Simulation summary

Calculations on aqueous [Au(CH3N5)2(OH)2]⁺ (square planar, singlet, ligand bound by 2 ring N, protonated at ring N ×2; ligand, in any protonation state: 5-aminotetrazolate) with B3LYP-D4/C-PCM with no outer waters yield a d(Au–N_ring) of 2.041 angstrom and a length of the Au–O(H) bond of 1.974 angstrom.